First-principles data

Compound	Space group	System	Theory	Remark	Result
Fe₂In₂STe₃	P3m1	-	PBEsol+SOC	-	density of states within about 0.2 eV of the Fermi level 0.527 states/eV per atom; largest spin moment on one atom 2.308 μB; largest orbital moment on one atom, in size 0.108 μB
TaAu3	Pmmn	on the lattice of ZrAu3	GGA-PBEsol	-	elastic Debye temperature 221.4 K
CaWMnP2	I-4m2	-	r²SCAN	doubtful: it relaxed to a cell whose proportions differ from the given one's by over 8%	density of states within about 0.2 eV of the Fermi level 0.527 states/eV per atom; spin polarisation near the Fermi level 2.51 %; largest spin moment on one atom 3.192 μB
TiMnAgTe₄	Imma	-	PBEsol+DMFT	-	largest lasting moment of a d shell in the paramagnet 3.619 μB; largest instantaneous moment of a d shell 3.763 μB
Cu₃AgPd₂	P4/mmm	-	r²SCAN+D3(BJ)	-	volume 13.3 Å³/atom
NiRh₈	I4/mmm	-	SevenNet-l3i5 (machine-learned potential)	without LO-TO splitting	top optical phonon 203 cm-1
PbMoO4	I41/amd	on the lattice of BaMoO4	GGA-PBEsol	-	calculated smallest direct gap 3.285 eV
MgZrO3	R-3	-	r²SCAN	-	volume 11.6 Å³/atom